First-principles data

crystal  symmetry  method  cell volume per atom [Å³/atom]
PdSe2F  C2221  MACE-MPA-0 (machine-learned potential)  20.0